{"formula": "amorphous InGaZnO4 of low density (5.24 g/cm³)", "case": "O atom (bonded to 1 In, 1 Ga and 1 Zn; to 2 In and 1 Zn without the defect; 1.66 Å from the defect) at an O vacancy (charge +2; the missing O was bonded to 1 In, 1 Ga and 1 Zn; nearest metals Ga at 2.1 Å, In at 2.4 Å, Zn at 2.4 Å, Zn at 2.8 Å and In at 3.2 Å)", "xc": "LAK on r2SCAN geometries", "remark": "such values missed their lab check; a learned potential made the glass", "C_Q (e²qQ/h) of ¹⁷O [MHz]": 4.15}